1. supported Bi_3 cluster on bare AlN(10-10), lowest-energy flat-lying configuration: r2SCAN+rVV10 r_min(Bi-Bi) within the cluster 3.02 angstrom, min. distance to a surface nitrogen atom 2.25 angstrom, Q_Bader of the cluster -0.11 e, Hirshfeld-partitioned net spin moment on the supported cluster 0.6 Bohr magnetons, metal–support adhesion energy of the whole cluster, with the free cluster held in its adsorbed shape (positive if bound) 4.15 eV
2. Bi_3 on single-layer WSe2, lowest-energy flat-lying configuration: r2SCAN+rVV10 r_min(Bi-Bi) within the cluster 2.86 angstrom, min. distance to a surface selenium atom 3.45 angstrom, Q_Bader of the cluster 0.16 e, Hirshfeld-partitioned net spin moment on the supported cluster 0.7 Bohr magnetons, metal–support adhesion energy of the whole cluster, with the free cluster held in its adsorbed shape (positive if bound) 0.69 eV
3. a 4-atom Bi cluster on graphene, lowest flat-lying form: r2SCAN+rVV10 r_min(Bi-Bi) within the cluster 2.93 angstrom, min. distance to a surface carbon atom 3.55 angstrom, Q_Bader of the cluster 0.07 e, Hirshfeld-partitioned net spin moment on the supported cluster 0.0 Bohr magnetons, metal–support adhesion energy of the whole cluster, with the free cluster held in its adsorbed shape (positive if bound) 0.61 eV
4. Bi ad-cluster of 2 atoms on Cu(100), lowest-energy flat-lying configuration: r2SCAN+rVV10 r_min(Bi-Bi) within the cluster 3.07 angstrom, min. distance to a surface copper atom 2.63 angstrom, Q_Bader of the cluster 0.16 e, Hirshfeld-partitioned net spin moment on the supported cluster 0.0 Bohr magnetons, metal–support adhesion energy of the whole cluster, with the free cluster held in its adsorbed shape (positive if bound) 5.18 eV
5. a 5-atom Bi cluster on Ru(0001), lowest flat-lying form: r2SCAN+rVV10 r_min(Bi-Bi) within the cluster 3.30 angstrom, min. distance to a surface ruthenium atom 2.67 angstrom, Q_Bader of the cluster 0.91 e, Hirshfeld-partitioned net spin moment on the supported cluster 0.0 Bohr magnetons, metal–support adhesion energy of the whole cluster, with the free cluster held in its adsorbed shape (positive if bound) 16.80 eV
6. Bi_5 on single-layer MoS2, lowest-energy flat-lying configuration: r2SCAN+rVV10 r_min(Bi-Bi) within the cluster 2.83 angstrom, min. distance to a surface sulfur atom 3.39 angstrom, Q_Bader of the cluster 0.34 e, Hirshfeld-partitioned net spin moment on the supported cluster 0.8 Bohr magnetons, metal–support adhesion energy of the whole cluster, with the free cluster held in its adsorbed shape (positive if bound) 1.08 eV
7. Bi ad-cluster of 4 atoms on Co(0001), lowest-energy flat-lying configuration: RPBE r_min(Bi-Bi) within the cluster 3.23 angstrom, min. distance to a surface cobalt atom 2.62 angstrom, Q_Bader of the cluster 0.37 e, Hirshfeld-partitioned net spin moment on the supported cluster 0.2 Bohr magnetons, metal–support adhesion energy of the whole cluster, with the free cluster held in its adsorbed shape (positive if bound) 7.09 eV
8. Bi cluster with 3 atoms on H-covered Si(111), at one H per top Si atom, energetically best mounded or standing shape: r2SCAN+rVV10 r_min(Bi-Bi) within the cluster 2.87 angstrom, min. distance to a surface hydrogen atom 2.97 angstrom, Q_Bader of the cluster 0.09 e, Hirshfeld-partitioned net spin moment on the supported cluster 0.9 Bohr magnetons, metal–support adhesion energy of the whole cluster, with the free cluster held in its adsorbed shape (positive if bound) 0.40 eV
9. Bi_4 adsorbed on a 2D h-BN monolayer, lowest-energy flat-lying configuration: r2SCAN+rVV10 r_min(Bi-Bi) within the cluster 2.93 angstrom, min. distance to a surface boron atom 3.57 angstrom, Q_Bader of the cluster 0.07 e, Hirshfeld-partitioned net spin moment on the supported cluster 0.0 Bohr magnetons, metal–support adhesion energy of the whole cluster, with the free cluster held in its adsorbed shape (positive if bound) 0.60 eV